DFT results

[r2SCAN] CuCo₂Sc₃ [P4/mmm]: reflectivity (450 nm) = 45 %, reflectivity (550 nm) = 43 %, reflectivity (633 nm) = 44 %, reflectivity (650 nm) = 44 %
[r2SCAN] Ga₂MnTi₂ [P4/mbm]: reflectivity (450 nm) = 45 %, reflectivity (550 nm) = 51 %, reflectivity (633 nm) = 53 %, reflectivity (650 nm) = 52 %
[r2SCAN] YMgIn [P63/mmc]: reflectivity (450 nm) = 62 %, reflectivity (550 nm) = 58 %, reflectivity (633 nm) = 58 %, reflectivity (650 nm) = 57 %
[r2SCAN] NbFe2Pt3 [P4/mmm]: reflectivity (450 nm) = 58 %, reflectivity (550 nm) = 62 %, reflectivity (633 nm) = 66 %, reflectivity (650 nm) = 65 %
[r2SCAN] Au₄Y [I4/m]: reflectivity (450 nm) = 54 %, reflectivity (550 nm) = 59 %, reflectivity (633 nm) = 59 %, reflectivity (650 nm) = 60 %
[r2SCAN] ScMgRhPd [F-43m]: reflectivity (450 nm) = 42 %, reflectivity (550 nm) = 54 %, reflectivity (633 nm) = 61 %, reflectivity (650 nm) = 63 %
[r2SCAN] Co₂La [P6/mmm]: reflectivity (450 nm) = 56 %, reflectivity (550 nm) = 58 %, reflectivity (633 nm) = 60 %, reflectivity (650 nm) = 58 %
[r2SCAN] Mo₅Nb₆Ge [Immm]: reflectivity (450 nm) = 57 %, reflectivity (550 nm) = 61 %, reflectivity (633 nm) = 62 %, reflectivity (650 nm) = 63 %